Calculated properties

crystal & symmetry & theory & remark & ΔE_f [eV per atom] \\
\hline
Co4Pd8Ni3Pt & R3m & PET-OMat-S (machine-learned potential) & - & 0.01 \\
Mn2NiPtS4O16 & C2/m & HSE06 & doubtful: it includes the strain energy of another functional's geometry & -1.31 \\
Y2MnSe2S2 & Imma & r2SCAN & doubtful: it includes the strain energy of another functional's geometry & -1.93 \\
monoclinic Co5PtNi2 & Cm, no. 8 & r2SCAN & - & -0.01 \\
trigonal ordered PbHgSe0.5S1.5 & P3m1, no. 156 & HSE06 & - & -0.36 \\
Cd3S2Se & Fdd2 & PBEsol & - & -0.62 \\
hexagonal Nb4AlGeC2 & P-6m2, no. 187 & SevenNet-l3i5 (machine-learned potential) & - & -0.55 \\
CaZnPtGe2 & I-4m2 & r2SCAN & - & -0.61 \\